Computed values

Formula & Space group & Functional & Result \\
\hline
Ti$_4$GaC$_2$Se & P$\bar{6}$m2 & PBEsol & intrinsic resistivity at 300 K 18 uOhm cm \\
Ra$_2$YSbO$_6$ & Fm$\bar{3}$m & PET-MAD-S 1.6 (machine-learned potential) & average volume per atom 16 Å^3/atom \\
ordered Cd$_{0.5}$Hg$_{0.5}$S & R3m & PET-OMat-S (machine-learned potential) & average volume per atom 27 Å^3/atom \\
TeS2 & Fdd2 & HSE06 & theoretical minimum direct band gap 2.454 eV \\